{"compound": "GeZr2O6", "space_group": "#5", "method": "PBEsol", "electron effective mass [m_e]": 0.70}